r2SCAN+rVV10 predicts that tin-doped ZrO2 in the polar Pca2_1 phase, Sn on 6.25% of cation sites (epitaxially strained to the (111) plane of the polar phase at 0% biaxial strain, in its own lowest-energy orientation, single Zr30Sn2O64 SQS) has a mean Bader charge of Sn of 2.60 e, a mean Bader charge of Zr of 2.69 e and a mean Bader charge of O of -1.34 e.

r2SCAN on HSE06 geometries gives the complex formed by a substitutional beryllium impurity at the gallium site and a nitrogen monovacancy in GaN (charge +1, spin 1/2, about C3v symmetry, nucleus: N with 4 Ga at 1.91 to 1.97 Å, 1.91 Å from the atom with the most spin, mean of 3 alike) (remark: this charge is never the stable one; in a test radical the isotropic part was over 25% off the all-electron value) an isotropic ¹⁴N hyperfine coupling a of 8.37 MHz and an axial ¹⁴N hyperfine coupling b (A∥ = a + 2b) of 2.14 MHz.

RPBE on rescaled r2SCAN geometries predicts that an added sulfur atom in amorphous TiSi (mean over sampled cells, zero-point vibrations neglected) (remark: not checked against measurements; a site's energy may be too low, if the glass itself settled; a most stable site has a host atom moved to another place, and a lower one may have been missed; a learned potential made the glass) has a solution energy at the most stable site (per atom, from triplet S2 gas) of -1.77 eV.

HSE06 gives an O vacancy near the interface of HfO2/SiO2 on Si(001) (model 2) (3.7 Å into the amorphous HfO2 from interface 3, the second interface of SiO2 with HfO2, at a site bonded to 3 Hf) (remark: one site in one model) a net spin moment (charge state +2) of 0.00 μB and a shortest distance across the vacancy, Hf-Hf (charge state +2) of 3.75 Å.

RPBE + harmonic transition-state theory on rescaled r2SCAN geometries and vibrations gives helium hopping between interstitial positions in Ti5Si3 (P63/mcm) (in the (001) plane, where transport is slowest) (remark: not checked against measurements) a log10 of the diffusivity in m²/s (100 °C) of -36.2, a log10 of the diffusivity in m²/s (400 °C) of -22.4, a log10 of the diffusivity in m²/s (800 °C) of -16.0, an activation energy of diffusion (Arrhenius slope at 400 °C) of 2.30 eV and a log10 of the diffusion prefactor D0 in m²/s (400 °C) of -5.2.

RPBE gives dangling bond on a silicon atom with two Si and one O nearest neighbors, in the vicinity of the SiO2/Si(001) interface (1.2 Å into the Si from interface 1, total charge 0, reaction: Si-H + HCl → Si-Cl + H2) (remark: one path at one site in one model; not checked against measurements) a reverse barrier of 2.31 eV.

ωB97M-V/SMD//B3LYP-D4 gives the second intermediate in the aqueous cleavage of the Si-C bond of SiF3-CH=CH2 (a cluster model of a low-k film, as made or after a plasma) by HF2⁻ (3 further explicit waters, etchant at 1 mol/L, associative path; at this point: adduct) a Si-C Wiberg bond order (bond to the leaving group) of 0.68, an intrinsic atomic orbital charge on the central Si of 1.89 e and an intrinsic atomic orbital charge on the leaving C of -0.57 e.

PBEsol gives a superlattice of alternating (110) layers of perovskite BaTiO3 and BaZrO3 (2 and 2 cation planes in turn, stress-free, space group Pma2) (remark: not checked against measurements) a lowest zone-center optical phonon (40-atom cell, no LO-TO splitting) of 76 cm-1 and a highest zone-center optical phonon (40-atom cell, no LO-TO splitting) of 802 cm-1.